Ga3W2Mo2Se11 in C2 by r2SCAN+rVV10 -> net magnetic moment μ 0.00 μB/atom
rhombohedral Al4MgPt2 in R-3m by DFT (PBEsol) -> net magnetic moment μ 0.00 μB/atom
monoclinic Be3Se2Te in Cc by r2SCAN+rVV10 -> net magnetic moment μ 0.00 μB/atom
monoclinic Ag5CrGa5Mn4Te15 in Cm by DFT (r2SCAN) (remark: the magnetic order is undecided) -> net magnetic moment μ 0.13 μB/atom